DFT results

| Crystal | Case | Theory | Remark | Force F exerted on the projectile [eV/Å] | Instantaneous distance of the projectile from the nearest silicon atom [Å] | Projectile position along the inward surface normal, with the highest host atom as zero [Å] |
|---|---|---|---|---|---|---|
| initially bare Si(100), with buckled dimers (p(2×2)), after adding 13.5 F per nm² | one impact of a neutral 5 eV F atom, incident along the normal, aimed at a point 0.1 Å from the highest Si atom, on a line that passes 1.30 Å from F 0.8 Å above the top and 1.50 Å from F 0.6 Å above the top, slab at 0 K, at the moment of the greatest force on the projectile | r2SCAN molecular dynamics | one trajectory, not a mean | 25.5 | 1.31 | -1.47 |